polar orthorhombic HfO2 (space group 29) with cation-site Y at 12.5% and compensating O vacancies on 3.12% of the O sublattice, (111) film, biaxial strain ε = -2%, one quasi-random cation arrangement in a Hf28Y4O62 cell
functional: DFT (PBEsol)
remark: not checked against measurements
average low-frequency dielectric constant at constant strain: 22.1
through-thickness static dielectric constant at fixed strain: 23.1
⟨ε_∞⟩: 4.99
static dielectric tensor component ε_11 at fixed strain, with 1 along the long axis a: 19.6
ε_b at fixed strain (static): 23.1
static dielectric tensor component ε_33 at fixed strain, with 3 along the polar axis c: 23.7

a (001) superlattice of perovskite SrTiO3 and SrHfO3, 1 and 3 cation planes in turn, stress-free, space group Pc, pseudocubic axes a ≤ b, single domain at 0 K and fixed strain
functional: DFT (LDA)
remark: not checked against measurements; the cell is polar, so this may be a frozen ferroelectric's response; omits the quantum motion that keeps real SrTiO3 non-polar
average static dielectric constant: 33.7
out-of-plane static relative permittivity: 37.8
static dielectric constant along a: 31.7
static relative permittivity along the b axis: 31.7
static ε_r along c: 37.8

Pca2₁ HfO2 with Sc on 12.5% and W on 6.25% of the cation sites, unstressed, disorder represented by a single Hf26Sc4W2O64 quasirandom cell
functional: r2SCAN+rVV10
average low-frequency dielectric constant at constant strain: 22.5
static dielectric tensor component ε_11 at fixed strain, with 1 along the long axis a: 19.3
ε_b at fixed strain (static): 24.7
static dielectric tensor component ε_33 at fixed strain, with 3 along the polar axis c: 23.4

Ruddlesden-Popper-type Sr5Ti4O13, (001) film clamped to the lattice of LaNiO3, space group Ccce, the ideal Ruddlesden-Popper cell's axes a ≤ b, single domain at 0 K and fixed strain
functional: DFT (LDA)
remark: the same calculation in r2SCAN+rVV10 missed its lab check
average static dielectric constant: 71.0
out-of-plane static κ: 66.5
static dielectric constant along a: 73.3
static relative permittivity along the b axis: 73.3
static ε_r along c: 66.5

monoclinic HfO2, space group P21/c, with Sr on 3.12% and Nb on 6.25% of cation sites, unstressed, disorder represented by a single Hf29Nb2SrO64 quasirandom cell
functional: r2SCAN+rVV10
average low-frequency dielectric constant at constant strain: 18.5
smallest principal component of the clamped static dielectric tensor: 14.8
intermediate principal clamped static permittivity ε^S: 19.5
ε_max^S (static, largest principal value): 21.2

layered perovskite Sr4Ti3O10 (Ruddlesden-Popper type) with Pb occupying 1 of the Sr sites in every 2 formula units, stress-free, space group P1, the ideal Ruddlesden-Popper cell's axes a ≤ b, single domain at 0 K and fixed strain
functional: r2SCAN+rVV10 with PBEsol's Born charges and ε∞
remark: this method missed its lab check; functionals disagree over twofold along one direction; the cell is polar, so this may be a frozen ferroelectric's response
average static dielectric constant: 193
static dielectric constant along a: 312
static relative permittivity along the b axis: 207
static ε_r along c: 58.8

tetragonal polymorph of HfO2 (P42/nmc) with 6.25% of its cation sites taken by Ba and 12.5% by Ta, unstressed, disorder represented by a single Hf26Ta4Ba2O64 quasirandom cell
functional: DFT (r2SCAN)
remark: the same calculation in r2SCAN+rVV10 missed its lab check; the tetragonal cell is distorted, and is tetragonal only on average
average low-frequency dielectric constant at constant strain: 32.8
smallest principal component of the clamped static dielectric tensor: 25.7
intermediate principal clamped static permittivity ε^S: 34.6
ε_max^S (static, largest principal value): 38.2

polar orthorhombic HfO2 (space group 29) with cation-site Lu at 6.25% and compensating O vacancies on 1.56% of the O sublattice, (001) film, biaxial strain ε = +2%, one quasi-random cation arrangement in a Hf30Lu2O63 cell
functional: DFT (r2SCAN)
remark: not checked against measurements
average low-frequency dielectric constant at constant strain: 24.1
through-thickness static dielectric constant at fixed strain: 24.8
⟨ε_∞⟩: 4.63
static dielectric tensor component ε_11 at fixed strain, with 1 along the long axis a: 20.2
ε_b at fixed strain (static): 27.2
static dielectric tensor component ε_33 at fixed strain, with 3 along the polar axis c: 24.8